Crystal	Space group	System	Method	Remark	Conduction-band effective mass [m0]	experiment
ZrSn2GeO8	I-4	-	GGA-PBE	-	0.27	-
epsilon-indium(II) selenide	-	-	PBE+D3(BJ)	-	0.07	InSe (phase not stated): electron mass 0.143 m_e
3R-moly disulfide	-	-	r2SCAN meta-GGA	-	0.61	MoS2 (P63/mmc): electron mass 0.85 m_e (approximate, electron-doped surface layer, density of order 1e13 cm-2, ARPES)
NaLiTaNbO6	R3	-	GGA-PBEsol	-	1.04	-
In2SeS	P3m1	2D form, 3-layer	PBE+D3(BJ)	-	0.17	-
Ga2Al4As3Sb3	Pm	-	GGA-PBEsol	-	0.06	-
WSSe	P-3m1	2D form, 4-layer	rev-vdW-DF2	-	0.56	-
Ga2SeS	-	sheet	GGA-PBE	-	0.19	-
Sn3ZnO4	Pmm2	-	r2SCAN+D3(BJ)	-	0.47	-
Th2SeS5	Pm	-	r2SCAN+D3(BJ)	doubtful	0.57	-
ScAl2InO6	Cm	-	GGA-PBEsol	-	0.43	-
B12GeC2	Cm	-	GGA-PBEsol	-	0.43	-
Na4Mg2SeS3	Fmm2	-	GGA-PBEsol	-	0.28	-
MgCdO2	Pm	-	r2SCAN meta-GGA	-	0.25	-
GaAlB2N4	Cm	-	GGA-PBEsol	doubtful	0.73	-
GeSb2Se4	R3m	-	vdW-DF-cx	doubtful: the gap is so narrow that the bands may be inverted	0.13	-
NaLi3Nb4O12	R3	-	GGA-PBE	doubtful	1.23	-
MgCdZnO3	P3m1	-	vdW-DF-C09	-	0.16	-
MgSn5O6	Cm	-	PBE+D3(BJ)	-	0.32	-
diantimony tritelluride (Sb2Te3)	Pnma	-	DFT-LDA	-	0.20	-
MoW3Se2Te6	Pmm2	-	GLLB-SC	-	0.59	-
GaAl4As5	R3m	-	GGA-PBE	-	0.09	-
Ti4Pt4SnPb3	P-43m	-	GGA-PBE	-	0.59	-
Hf2N2S	P63/mmc	-	GGA-PBEsol	-	0.44	-
In4AlGa3S4Se4	Pm	-	PBE+rVV10L	-	0.13	-
Si2CSn	Pmn21	-	PBE+D3(BJ)	-	0.32	-
Bi2Sb2SeTe5	Pm	2D form, 1-layer slab	PBE+D3(BJ)	-	0.10	-
Sn3S2Te2Se2	-	2D form	GGA-PBEsol	doubtful	0.30	-
r-boron nitride	R3m	-	rev-vdW-DF2	-	0.51	-
InSbSe3	R3m	-	DFT-LDA	doubtful: the gap is so narrow that the bands may be inverted	0.22	-
Li3PSe3S	Cm	-	GGA-PBE	doubtful	1.11	-
ZrSn3Se8	P-3m1	-	LAK	-	0.46	-